Within r²SCAN, S4ScZr3 (Pm-3m) is found to have a theoretical bandgap of 0.00 eV.